When Sc3Ga2Al3P8 (Cmm2) (+1.6% biaxial strain in the (001) plane) is calculated with DFT (r2SCAN), the strain energy per atom is 3.113 meV atom⁻¹ and the mean in-plane stress σ∥ (positive = tensile) is 1.420 GPa.